Ac2MgMoO6 (P-1); r2SCAN+U; electron mass (along a) 1.4 m_e; electron mass (along b) 1.9 m_e
Mg2OS (Pmmn); DFT (r2SCAN); electron mass (along b) 0.23 m_e; electron mass (along c) 0.86 m_e; electron mass (along a) 1.2 m_e
Ag2GeTeS2 (Imm2); r2SCAN+rVV10; electron mass (along a) 0.072 m_e; electron mass (along c) 0.16 m_e; electron mass (along b) 0.27 m_e
BaPr2Sc2O7 (P42/mnm); DFT (r2SCAN); electron mass (in the ab plane) 0.57 m_e; electron mass (along c) 15 m_e
Ba2CuMn2F14 (C2/c); r2SCAN+U; electron mass (along b) 3.1 m_e; electron mass (at 3° from the normal to the ab plane) 29 m_e; electron mass (at 3° from a) 42 m_e
TmLuS2Br2 (Pmm2); r2SCAN+rVV10; electron mass (along a) 0.39 m_e; electron mass (along c) 0.93 m_e; electron mass (along b) 1.4 m_e
RbK2Ag3P2 (R-3m); r2SCAN+rVV10; electron mass (in the ab plane) 0.23 m_e; electron mass (along c) 0.95 m_e
K2GaAlF6 (R-3); DFT (r2SCAN); electron mass (in the ab plane) 1.1 m_e; electron mass (along c) 3.7 m_e
TbAgCr2O8 (I-4m2); DFT (r2SCAN); electron mass (in the ab plane) 1.5 m_e; electron mass (along c) 1.8 m_e
PbAuO2 (P-1); DFT (r2SCAN); electron mass (at 18° from [1−11]) 0.27 m_e; electron mass (at 9° from [110]) 0.39 m_e; electron mass (at 16° from [1−1−1]) 2.4 m_e
GeSeS (Pmm2); r2SCAN+rVV10; electron mass (along a) 0.20 m_e; electron mass (along c) 0.33 m_e; electron mass (along b) 0.43 m_e
K2ThSnTe4 (P2/m); r2SCAN+rVV10; electron mass (along b) 0.47 m_e; electron mass (along [101]) 0.71 m_e; electron mass (at 4° from [10−1]) 13 m_e
CHLiO2 (C2/c); r2SCAN+rVV10; electron mass (along b) 4.3 m_e; electron mass (at 15° from [10−1]) 4.7 m_e; electron mass (at 9° from [101]) 7.4 m_e
NaAgMnBr6 (P312); r2SCAN+U+rVV10; electron mass (in the ab plane) 3.4 m_e; electron mass (along c) 13 m_e
AgPO3 (P21/c); DFT (r2SCAN); electron mass (normal to the bc plane) 0.49 m_e; electron mass (along b) 0.51 m_e; electron mass (along c) 0.55 m_e
BaInBi (P3m1); r2SCAN+rVV10; electron mass (in the ab plane) 0.18 m_e; electron mass (along c) 0.67 m_e
Ag2Ni(BO3)2 (C2/m); r2SCAN+U; electron mass (along a) 1.2 m_e; electron mass (along b) 4.9 m_e
Li4AlAsO6 (C2); DFT (r2SCAN); electron mass (at 14° from the normal to the bc plane) 0.64 m_e; electron mass (along b) 0.69 m_e; electron mass (at 14° from c) 1.1 m_e
RaCN2 (R-3m); DFT (r2SCAN); electron mass (in the ab plane) 0.55 m_e; electron mass (along c) 0.50 m_e
Cu4HfTe4 (I-42m); r2SCAN+rVV10; electron mass (in the ab plane) 0.94 m_e; electron mass (along c) 0.68 m_e
RbInSe2 (C2/c); r2SCAN+rVV10; electron mass (at 3° from the normal to the ab plane) 0.31 m_e; electron mass (across that direction) 0.23 m_e
Sr6MnIn(BO3)6 (P-1); r2SCAN+U; electron mass (at 3° from a) 15 m_e
Cs2Ce2ZrSe6 (C2/m); r2SCAN+rVV10; electron mass (along b) 0.74 m_e; electron mass (at 19° from [101]) 1.1 m_e; electron mass (at 8° from [10−1]) 2.3 m_e
C2H6MgO6 (Pbca); r2SCAN+rVV10; electron mass (along a) 3.4 m_e; electron mass (along b) 4.2 m_e; electron mass (along c) 7.8 m_e